Calculated properties

trigonal WMoSi2C4 in P3m1, #156, +1% uniaxial strain parallel to [0001]; PET-OMat-S (machine-learned potential); average volume per atom: 11.6 A^3/atom
monoclinic KAgBiCl6 in C2, #5; hybrid DFT (HSE06); average volume per atom: 32.6 A^3/atom
monoclinic Na2TeBr3Cl3 in Cm, #8; r2SCAN+rVV10; calculated minimum direct energy gap: 2.639 eV
monoclinic SnGe6C in Pm, #6; DFT (r2SCAN); average volume per atom: 21.0 A^3/atom
tetragonal Mg2ScSn in P4/mmm, #123, -1.2% isotropic strain within the (001) plane; hybrid DFT (HSE06) (remark: without LO-TO splitting); maximum zone-center phonon frequency (no LO-TO splitting): 277 cm-1
RuRh3 in Cmmm; DFT (PBEsol); Poisson's ratio from the Hill-averaged bulk and shear moduli: 0.245; speed of sound (longitudinal, polycrystalline): 6.671 km/s; v_t (polycrystal): 3.876 km/s; elastic Debye temperature θ_D: 538.4 K; vs experimental value: Rh0.75Ru0.25 (alloy, Fm-3m): Debye temperature 396.9 K (calorimetric, from 1.4 to 4.2 K data, low-temperature specific heat)
rhombohedral Pb3Sn2Se4Te in R3m, #160; DFT (r2SCAN); lattice parameter a: 4.370 Å; length of lattice vector c: 53.96 Å; ρ_calc: 7.272 g/cc
orthorhombic MgSe in Pmmn, #59; M08-HX; calculated minimum direct energy gap: 5.537 eV; vs experimental value: MgSe (zinc blende, F-43m): band gap 4.05 eV (300 K)